Calculated properties

A nearest-neighbor Zn_Si–Ni_i pair in c-silicon (Q = -1, S = 1/2, point group ~Cs) was studied in r²SCAN on HSE06 geometries, where its net spin on all the Ni atoms equals 0.23 electrons, its net spin on all the Si atoms equals 0.67 electrons and its net spin on all the Zn atoms equals 0.09 electrons.

A Co_i center in Ni3Si (trinickel silicide) in Pm-3m, cubic was studied in optB86b-vdW on r²SCAN geometries, where its magnetic moment of Co equals 0.45 μB.